Computed values

With DFT-r2SCAN, we obtain for a Ga atom (bonded to 4 O; 3.33 Å from the defect) at interstitial H (charge +1; as a hydroxyl; nearest metals Ga at 2.4 Å, Zn at 2.4 Å, In at 3.1 Å, Ga at 3.3 Å and Ga at 3.3 Å) in amorphous InGaZnO4 of low density (5.24 g/cm³) (remark: not checked against measurements; a learned potential made the glass; without the cell's charged background, about 0.2 eV higher per unit of positive charge; with the core hole its sign may differ) a ΔE<sub>B</sub>(Ga 1s, initial state) with respect to the pristine-film Ga average of -0.04 eV and an initial-state Ga 1s core-level binding energy shift relative to the same atom in the defect-free structure of -0.11 eV.